With DFT (r2SCAN), we obtain for a neutral N vacancy in c-Zr3N4 (I-43d) (N-rich) a formation energy of 2.6 eV. Calculations on a neutral Al vacancy in Al3Pm8N6 (P2/m) (at the Al-rich extreme) with DFT (r2SCAN) yield a formation energy of 0.2 eV. Calculations on a neutral O vacancy in HfAlLaBaO6 (F-43m) (at the O-rich extreme) with HSEsol yield a formation energy of 6.5 eV. With DFT (r2SCAN), we obtain for a neutral O vacancy in TiPbBa2O6 (Fm-3m) (at the O-rich extreme) a formation energy of 2.1 eV.